ωB97M-V//PBE0-D3(BJ) gives the gas-phase reaction Co(CO)3(NO) → Co(CO)2(NO) + CO (remark: this method missed its lab check; spin-contaminated) a ΔrH(298 K) of 116.7 kJ/mol. PBE0-D3(BJ)//ωB97X-D3(BJ) gives the gas-phase reaction MoH2Cp2 + SiH3OSiOSiH3 → MoH(SiH(OSiH3)2)Cp2 (second reactant: a molecular model of a twofold Si, which is a silylene; surface modeled: silica) (remark: not checked against measurements) a ΔrH(298 K) of -205.0 kJ/mol. r2SCAN+rVV10//PBE0-D3(BJ) gives the gas-phase reaction SiH4 → SiH3 + H (remark: not checked against measurements) a ΔrH(298 K) of 365.7 kJ/mol. r2SCAN+rVV10//PBE0-D3(BJ) predicts that the gas-phase reaction Mo(CH2CHCH2)4 → Mo(CH2CHCH2)3 + CH2CHCH2 (remark: not checked against measurements) has a ΔrH(298 K) of 179.1 kJ/mol. optB88-vdW//PBE0-D3(BJ) predicts that the gas-phase reaction MoOCl4 → MoOCl3 + Cl has a ΔrH(298 K) of 242.8 kJ/mol. ωB97M-V//PBE0-D3(BJ) gives the gas-phase reaction MoF6 + SiH4 → MoHF5 + SiH3F (remark: not checked against measurements) a ΔH_rxn at 298 K of -5.5 kJ/mol, a G(products) − G(reactants) at 298 K and 1 bar of -16 kJ/mol, a G(products) − G(reactants) at 500 K and 1 bar of -23 kJ/mol and a G(products) − G(reactants) at 700 K and 1 bar of -30 kJ/mol. ωB97M(2)//PBE0-D3(BJ) predicts that the gas-phase reaction AsH2Et → AsH + C2H6 (remark: not checked against measurements) has a ΔH_rxn at 298 K of 127.7 kJ/mol. ωB97M-V//ωB97X-D3(BJ) predicts that the gas-phase reaction MoH2Cp2 + Si(OH)(OSiH3)3 → MoH(OSi(OSiH3)3)Cp2 + H2 (second reactant: a molecular model of a lone silanol; surface modeled: silica) (remark: not checked against measurements) has a ΔrH(298 K) of -17.4 kJ/mol, a reaction free energy ΔG at 100 °C and 1 bar of 20.0 kJ/mol, a reaction free energy ΔG at 200 °C and 1 bar of 29.8 kJ/mol, a reaction free energy ΔG at 300 °C and 1 bar of 39.2 kJ/mol and a reaction free energy ΔG at 400 °C and 1 bar of 48.5 kJ/mol.